Simulation summary

At the DFT-r2SCAN level, the Ca₂NiPt (100) surface (Pm3̄m) shows a γ_surf of 0.99 J m⁻². According to r2SCAN+rVV10, the (100) surface of ZrTa4Si4 (P21) has a γ_surf of 2.08 J m⁻². According to DFT-r2SCAN, the Tb₃CuSnS₇ (101̄0) surface (P6₃) (alternative termination) has a γ_surf of 0.63 J m⁻². At the DFT-PBE level, the LiO (210) surface (Fm3̄m) shows a γ_surf of 0.50 J m⁻². According to DFT-PBE, the BaZnSi (101̄2) surface (P6₃/mmc) has a γ_surf of 0.63 J m⁻². At the DFT-r2SCAN level, the (10-10) surface of LiPt3B (P-62m) (remark: perhaps lowered by a distortion) shows a γ_surf of 1.46 J m⁻². At the r2SCAN+rVV10 level, the CsPd₃Pb₂ (0001) surface (P3̄m1) (alternative termination) shows a γ_surf of 0.55 J m⁻². According to r2SCAN+rVV10, the GaGeTe (0001) surface (R3̄m) has a γ_surf of 0.13 J m⁻². At the r2SCAN+rVV10 level, the PbMg₂I₆ (101̄0) surface (P3̄1m) shows a γ_surf of 0.23 J m⁻². At the DFT-PBE level, the PtBe (101) surface (P4/mmm) shows a γ_surf of 1.62 J m⁻². According to DFT-r2SCAN, the (012) surface of Pd8P (Pnma) has a γ_surf of 1.36 J m⁻². According to r2SCAN+rVV10, the Ac₂C₂Te (111) surface (C2/m) has a γ_surf of 0.69 J m⁻². At the DFT-r2SCAN level, the AcPt₂Si₂ (301) surface (C2/m) (remark: perhaps lowered by a distortion) shows a γ_surf of 1.15 J m⁻². According to DFT-r2SCAN, the (112) surface of Pr2FeCoSi6 (P4mm) (no spin) has a γ_surf of 1.38 J m⁻². According to r2SCAN+rVV10, the Ba₂IrPtGa₂ (100) surface (P2₁) has a γ_surf of 0.92 J m⁻². According to DFT-r2SCAN, the TlHf₂ZrS₆ (001) surface (C2/m) (alternative termination) has a γ_surf of 0.15 J m⁻². According to DFT-r2SCAN, the LaRh₂Ge₂ (103) surface (I4/mmm) has a γ_surf of 1.17 J m⁻². According to DFT-r2SCAN, the CaThGe₃ (100) surface (Pmma) (alternative termination) has a γ_surf of 0.90 J m⁻². At the r2SCAN+rVV10 level, the Cs₂PdBr₄F₂ (101) surface (I4/mmm) shows a γ_surf of 0.13 J m⁻². At the r2SCAN+rVV10 level, the ThCr2Si2-type LuIr₂Si₂ (001) surface (alternative termination) shows a γ_surf of 2.12 J m⁻². At the r2SCAN+rVV10 level, the LaRh₃Si₂ (010) surface (Imma) shows a γ_surf of 2.17 J m⁻². According to DFT-r2SCAN, the (0001) surface of CuS (R-3m) has a γ_surf of 0.29 J m⁻². According to r2SCAN+rVV10, the Cs₂SnO₂ (001) surface (Pnma) has a γ_surf of 0.23 J m⁻². At the r2SCAN+rVV10 level, the PbHfO₄ (110) surface (P2/c) shows a γ_surf of 1.43 J m⁻².